Task: estimate the DFT-HSE06 result for BaPbTiNbO6 (I4/mmm) (at 3 GPa).
Answer: calculated band gap 0.00 eV

Task: estimate the MACE-MPA-0 (machine-learned potential) result for SrAg3Al2 (P6/mmm) (-3% uniaxial strain along [0001]).
Answer: volume 21.3 Å³/atom

Q: What does MACE-MPA-0 (machine-learned potential) give for Mg2LaSmCu4 (No. 187) (-1% uniaxial strain along [0001])?
A: The energy relative to the unstrained cell is 0.265 meV/atom and the uniaxial stress, positive in tension is -0.423 GPa.

Q: What does DD-RSH-CAM give for hexacyanocobaltic acid (No. 162)?
A: The calculated band gap is 9.66 eV.

Q: What does AK13 give for ordered BaSrSi0.5Ge0.5 (No. 115)?
A: The calculated band gap is 1.43 eV.

Task: estimate the vdW-DF3-opt1 result for Ag6Cu (No. 148).
Answer: density of states within about 0.2 eV of the Fermi level 0.265 states/eV per atom

Q: What does DFT (LDA) give for ordered Au2HfSe2.5S0.5 (No. 6) (remark: doubtful)?
A: The extinction coefficient at 589 nm is 1.915.

Q: What does DFT-PBEsol give for Zr4MnPdP2 (No. 6)?
A: The density is 7.115 g/cm³, the mean distance to the nearest neighbour is 2.544 Å, the lattice constant a is 5.312 Å, the lattice constant b is 3.683 Å, the lattice constant c is 7.488 Å and the β of the conventional cell is 110.4 °.

Task: estimate the PET-OMAD-S (machine-learned potential) result for ordered CdPbS0.5Se1.5 (No. 156).
Answer: formation energy -0.42 eV/atom

Task: estimate the r²SCAN0 result for ordered AgCl0.5I0.25Br0.25 (No. 39).
Answer: calculated band gap 3.28 eV

Q: What does DFT (LDA) give for Y3Ta2N5O2 (No. 139) (at 10 GPa)?
A: The calculated smallest direct gap is 0.239 eV.

Task: estimate the r²SCAN+rVV10 result for Mo2O2ICl7 (P1) (at 0.5 GPa).
Answer: longest distance from Cl to its first shell of neighbours 2.308 Å and change in volume -3.087 %